Simulation summary

[r²SCAN with HSE06 band edges + a polaron self-interaction correction] tetragonal TiBaO₃ (space group P4mm, No. 99), zinc-on-titanium substitution, in the growth that favours it most, with chemical potentials relative to the elements of -2.18 eV for Zn and -8.88 eV for Ti (remark: the perfect host is probably unstable at 0 K; not checked against measurements): E_form at the VBM (q = -1) = 2.91 eV
[r²SCAN+rVV10] β-Si3N4(0001) with 6.0 NH2 and 6.0 NH per nm², band of the N-H stretch of hydrogen-bonded NH2 bonded to two Si (the higher in wavenumber of 2 such; one mode per cell) at the reacting site after the step N-H* + MoF6 → N-MoF5* + HF, 1.5 nm² cell (remark: the product may have lower forms): ⟨d⟩ of the stretching bonds = 1.044 Å, bond-parallel Cartesian force constant k∥ between the two bonded atoms = 29.1 eV/Å², HB length (H...N) = 1.80 Å
[PBEsol on r²SCAN+rVV10 geometries] w-ZnO(0001) capacitor (Au(111) electrodes, shorted, V = 0), 8 cation planes thick, fcc Au strained to fit the film, abrupt single-domain model (remark: the same calculation in HSE06 missed its lab check; an electrode reconstructed; carriers spilled into the film in r2SCAN+rVV10, so barriers and fields reflect a pinned band edge, not the interface): electron Schottky barrier height with polarization pointing away from the interface = 0.18 eV, Φn (P pointing toward the interface) = -0.26 eV, hole barrier height for polarization directed away from the interface = 0.53 eV, hole SBH at the interface on the head side of the polarization vector = 0.98 eV
[r2SCAN] C in place of O with additional H near the interface of amorphous SiO₂ atop amorphous InGaZnO₄ in model 2, 1.7 Å into the amorphous SiO2 from interface 1 (remark: one site in one model; the passivant doesn't stay bonded at the defect; includes a wider rearrangement of the stack; the same calculation in HSE06 missed its lab check): Et − Ev (+3/+1), a-InGaZnO₄ = 0.43 eV
[LAK on r²SCAN geometries] amorphous oxide of In and Zn in the atomic ratio 5:1, O atom (bonded to 4 In; 2.54 Å from the defect) at interstitial H (charge -1; as H on metal; nearest metals In at 2.0 Å, In at 2.0 Å, In at 2.7 Å, In at 3.1 Å and In at 3.2 Å) (remark: such values missed their lab check; a learned potential made the glass; usually not the lowest form at this charge; includes a lasting rearrangement of the glass; the sign means little, as η is near 1): ¹⁷O NMR quadrupolar coupling parameter C_Q = 2.20 MHz
[HSE06 on r²SCAN geometries] amorphous InGaZnO_x (In/Ga/Zn molar ratio 4/2/3), O vacancy (charge +1; the missing O was bonded to 3 In; nearest metals In at 1.9 Å, In at 2.2 Å, In at 2.3 Å, Ga at 3.0 Å and Zn at 3.1 Å) (remark: not checked against measurements; a learned potential made the glass; it may ionize in a larger cell; this form is never the stable one in HSE06): standard deviation of the complete electron paramagnetic resonance line shape from hyperfine coupling to indium, gallium and hydrogen nuclei = 250.2 mT, root-mean-square width of the entire electron spin resonance spectrum arising from indium, gallium and hydrogen hyperfine interactions (neglecting the nucleus that broadens it most) = 80.9 mT, normalized participation ratio of the spin density (~170-atom cell) = 0.060
[transition-state theory on r²SCAN+rVV10] OH-terminated a-WO₃ (4.1 OH/nm²) as a model for tungsten native oxide, reaction O-H* + Ru(C6H6)(chd) → O-Ru(C6H6)(chd·H)* (Ru(C6H6)(chd) = (benzene)(1,3-cyclohexadiene)ruthenium), 1.46 nm² cell, gas at 10 Pa (remark: this method missed its lab check on sticking probabilities; a lower path may exist; one patch of a glass that a learned potential made; the product can fall back, so it assumes a further step that takes 1 s; the saddle may be that of another motion): log10 of the net turnover frequency in s⁻¹ at 150 °C, neglecting competing reactions = -2.2, log10 of the net turnover frequency in s⁻¹ at 250 °C, neglecting competing reactions = -4.7, log10 of the net turnover frequency in s⁻¹ at 350 °C, neglecting competing reactions = -6.4, log10 of the net turnover frequency in s⁻¹ at 450 °C, neglecting competing reactions = -7.7
[LAK + Boltzmann transport] fcc Ir(100) with one adsorbed Ir atom per cell, 118 Å² surface cell (remark: the same calculation in r2SCAN missed its lab check): diffusivity of surface scattering, 1 - p (0 if perfectly specular) = 0.490, surface-scattering contribution to the resistivity–thickness product per surface, thick-film limit = 3.68 μΩ cm nm, diffuse scattering cross-section per defect, σ_diff = 26.5 Å², defect-induced increase in the resistivity-thickness product, scaled to a defect density of 1 nm⁻² = 1.99 μΩ cm nm
[rev-vdW-DF2] the reaction cyclo[C(CH2CH3)(SiH)CHCHCHCH]* → (EtCp)* + SiH* on Ni/Si-terminated NiSi(010) (axes b < a < c) (remark: this method missed its lab check): forward barrier Ea,fwd, referenced to the adsorbed reactant = 0.72 eV
[HSE06 on r²SCAN+rVV10 geometries] Y in place of Hf paired with a vacancy of O at the 180° domain wall on (100) in polar orthorhombic (Pca21) Hf0.5Zr0.5O2, with the tetragonal pattern kept and the polar layers in register, cations ordered in planes that alternate along c, charge +1, defect at (0, 0, 0) and (0.25, -0.25, -0.25) of the non-polar parent's cell, 3-fold O site, one defect per 51 Å² of wall, wall moving with oxygen staying in its cation tetrahedron (remark: not checked against measurements; the wall slides freely from some places; the fixed cell favours places midway through a step; depends on the cell's width; uncorrected for its images' field, which can attract the wall): ΔE_barrier for the DW to pass the defect, overall, easier direction = 0.778 eV, ΔE_barrier for the DW to pass the defect, overall, harder direction = 0.964 eV
[ωB97X-D3(BJ)] gas-phase silylation Ru(EtCp)(dmpd) + SiH4 → Ru(EtCp)(SiH3) + Hdmpd, Hdmpd: 2,4-dimethyl-1,3-pentadiene, dmpd: 2,4-dimethylpentadienyl: activation entropy at 298 K and 1 bar relative to the separated reactants on the singlet surface = -149.2 J/(mol K), ΔZPVE from the separated reactants to the singlet TS = 3.6 kJ/mol
[PBEsol at r²SCAN's lattice] monoclinic ZrO₂, defect pair of a lanthanum-on-zirconium substitution and hydrogen at an interstitial site, charge 0, C1 symmetry (remark: the structure may be metastable in r2SCAN): H–O bond length at the defect = 1.004 Å, d(H···O) from the defect H to the closest acceptor it faces = 1.721 Å
[r2SCAN] amorphous InGaZnO_x (In/Ga/Zn molar ratio 2/1/1), Ga atom (bonded to 4 O; to 5 O without the defect; 2.47 Å from the defect) at interstitial H (charge +1; as a hydroxyl; nearest metals Zn at 2.4 Å, Ga at 2.5 Å, In at 2.7 Å, Zn at 2.8 Å and Ga at 3.1 Å) (remark: such values missed their lab check; a learned potential made the glass; the sign means little, as η is near 1): quadrupole interaction constant C_Q of the ⁷¹Ga nucleus = 18.0 MHz, η (EFG) = 0.95
[PBEsol] sinoite (Si₂N₂O), Tiᵢ diffusion, path: the lowest for long-range travel along one line, charge +2 (remark: a rival form or path lies close; not checked against measurements): migration volume ΔVm = ∂Em/∂P = 7.9 Å^3
[r²SCAN on r²SCAN+rVV10 geometries] a-SiO₂ with OH coverage of 4.1 nm⁻², adsorbed product of the step O-H* + (O)2InMe* → (O)3In* + CH4 (earlier: InMe3 binds at O-H and loses Me as CH4, then the grafted group loses Me as CH4 to another O-H), coverage 0.69 per nm² (remark: one small patch, and a learned potential made the glass; the surface is metastable, as it has a lower form; the product may have lower forms): change in vacuum level on adsorption (after minus before) = 0.15 eV
[dielectric-dependent range-separated hybrid r²SCAN] Pb-for-Sn substitution in a freestanding 1T-phase SnS₂ monolayer (remark: one charge is never the lowest in HSE06 (negative U); such values missed their lab check): double donor level (+/2+) above Ev = 0.89 eV, double donor level (+/2+) below Ec = 2.70 eV, ε(+2/+1) vs. vacuum = -7.14 eV
[PBEsol at r²SCAN's lattice] ZnGaInO₄ (space group P2/m, No. 10), defect pair of an aluminum-on-gallium substitution and a nitrogen-on-oxygen substitution, Ga and Zn ordered in rows, charge +2, C1 but nearly Cs symmetry, local vibrational mode: the highest of 4 found about its light atoms, mainly a stretch of O-N (remark: its lab check passed, but had no case like this; the defect has a further local mode, which wasn't calculated): harm. freq. = 986 cm^-1
[r²SCAN on r²SCAN+rVV10 geometries] Si in place of Hf at the 180° domain wall on (010) in polar orthorhombic (Pca21) Hf0.5Zr0.5O2, with the tetragonal pattern reversed and the polar layers in register, which is locally Pbca, cations ordered in planes that alternate along c, charge 0, defect at (0, 0, 0) of the non-polar parent's cell, one defect per 53 Å² of wall (remark: not checked against measurements): defect binding energy at the domain wall, where positive values favour binding = 0.013 eV, magnitude of ΔE between the domains on either side of the wall = 0.000 eV
[ωB97M-V//ωB97X-D3(BJ)] the gas-phase dissociative electron attachment e⁻ + YCl3(AsH3) → YCl2(AsH3)⁻ + Cl (remark: not checked against measurements; a ground state's spin is unsure): 0 K thermochemical limit for the reaction = 4.41 eV
[harmonic transition-state theory on RPBE//rev-vdW-DF2] elementary step *CoCl → *Co + *Cl on Co(0001) (remark: the saddle has no imaginary mode on a rigid slab): lg(k_fwd/s⁻¹) at 200 °C = 6.7, lg(k_fwd/s⁻¹) at 300 °C = 7.6, lg(k_fwd/s⁻¹) at 400 °C = 8.3, log10 kb (s⁻¹ per site, unit coverages) at 300 °C = 10.1
[rev-vdW-DF2//r²SCAN+rVV10] bare TiN(100), Mo(C6H6)2 adsorbed, 1.16 nm² cell (remark: not checked against measurements; a structure isn't fully relaxed): E_ads of the molecule (negative = bound) = -0.72 eV
[B2GP-PLYP-D3(BJ)//ωB97X-D3(BJ)] gas-phase DEA reaction SbOCl₂ + e⁻ → SbCl₂ + O⁻ (remark: not checked against measurements): 0 K thermochemical limit for the reaction = 1.47 eV
[RPBE on r²SCAN+rVV10 geometries] one Fe atom on free-standing monolayer 1H-MoS2 with one S vacancy in the upper face (remark: not checked against measurements; assumes that the spin changes freely): through-sheet diffusion barrier from above, starting at the landing site = 3.31 eV, permeation barrier through the sheet from the lower side, relative to the adsorption site where the atom lands = 1.98 eV
[detailed balance with unit sticking on r²SCAN+rVV10//rev-vdW-DF2] Ni(dmap)2 adsorbed on Al/Ni-terminated NiAl(110), dmap: 1-dimethylamino-2-propoxide (remark: the same calculation in rev-vdW-DF2 missed its lab check on binding energies): common logarithm of the desorption rate coefficient k_des in s⁻¹ at 200 °C = -8.2, common logarithm of the desorption rate coefficient k_des in s⁻¹ at 300 °C = -3.8, common logarithm of the desorption rate coefficient k_des in s⁻¹ at 400 °C = -0.7